rutile MgF2 (P4_2/mnm), Sc_Mg defect
functional: HSE06
transition level above valence band (+1/0): 7.68 eV
transition level below conduction band (+1/0): 1.80 eV

Sr2YAlTe5 (Cmc2_1), Al_Y defect
functional: HSE06
transition level above valence band (0/-1): 1.64 eV
transition level below conduction band (0/-1): 0.13 eV